DFT results

1. Nb2Mo3 in P4/mmm, neutral H interstitial, 40-atom cell, Mo-rich: r2SCAN E<sub>f</sub> -0.10 eV
2. Ag1 As2 in P2<sub>1</sub>/c, Au replacing Ag, substitution level 1/8: r2SCAN unit cell dimension a 6.402 Å, unit cell dimension b 5.490 Å, c-axis length 8.438 Å, average of the 5 shortest interatomic distances from the doping site 2.696 Å, per-atom volume change ΔV/V<sub>0</sub> -0.180 %
3. Cu1 F1 H1 O1 in P2<sub>1</sub>/c, Zn replacing Cu, substitution level 1/8: HSE06 computed largest energy gap near the Fermi level 4.142 eV, computed HOMO-LUMO gap 4.142 eV, total spin moment m<sub>s</sub> of the cell 1 μ_B, largest atomic spin magnetic moment 0.800 μ_B
4. Al1 Ga2 In5 Se4 Te4 in Pm: rev-vdW-DF2 excess enthalpy over a mechanical mixture of R3m In<sub>3</sub>GaTe<sub>2</sub>Se<sub>2</sub> and R3m Al<sub>3</sub>GaTe<sub>2</sub>Se<sub>2</sub> -2.999 meV/atom
5. In3 Mg3 Pd1 Rh2 in P-62m, neutral Pd-on-In antisite defect, 27-atom host supercell, chemical potentials taken from the elemental phases: PBEsol E<sub>f</sub> 0.16 eV
6. yttrium tetraboride in P4/mbm, Al replacing B (site 1 of 3), substitution level 1/32: mBEEF (remark: doubtful: it includes the strain energy of another functional's geometry) energy of substitution 5.00 eV
7. As1 Bi1 Ni1 O5 in P-1, Co replacing Ni, substitution level 1/4: HSEsol computed largest energy gap near the Fermi level 3.752 eV, computed HOMO-LUMO gap 3.752 eV, total spin moment m<sub>s</sub> of the cell 9 μ_B, largest atomic spin magnetic moment 2.677 μ_B
8. Ag2MnSnS4 in I-4, Ge substituting for Sn, 1 in 4: r2SCAN unit cell dimension a 5.798 Å, c-axis length 11.04 Å, average of the 4 shortest interatomic distances from the doping site 2.242 Å, per-atom volume change ΔV/V<sub>0</sub> -1.679 %
9. (110) In1 Pd2 Zn1 surface in Fm-3m, 6.7 Å slab: HSE06 mean density of states in a window of roughly ±0.2 eV centred on E<sub>F</sub> 0.344 states/eV per atom
10. Au2Ga2Sn in P63/mmc, (0001) surface, 6.4 Å film: HISS computed E<sub>g</sub> 0.00 eV
11. Mo1 N4 Nb3 in Amm2: r2SCAN mean density of states in a window of roughly ±0.4 eV centred on E<sub>F</sub> 0.290 states/eV per atom
12. Pt1 Si1 Y2 in Amm2: r2SCAN mean density of states in a window of roughly ±0.4 eV centred on E<sub>F</sub> 0.580 states/eV per atom
13. Sn1 V1 in P6/mmm: PET-OMat-S (machine-learned potential) average volume per atom 19.9 Å^3/atom
14. (101) Ni3 W1 Zn2 surface in P4/mmm, 10.3 Å slab: MS0 computed E<sub>g</sub> 0.00 eV
15. Cd2SSe in Pmmn, neutral S-on-Se antisite, 32-atom cell, from the pure elements: r2SCAN E<sub>f</sub> -0.16 eV
16. h-TiAl<sub>2</sub>, vanadium replacing Al (site 1 of 3), substitution level 1/24: r2SCAN unit cell dimension a 3.923 Å, unit cell dimension b 12.01 Å, c-axis length 3.999 Å, average of the 12 shortest interatomic distances from the doping site 2.773 Å, per-atom volume change ΔV/V<sub>0</sub> -0.104 %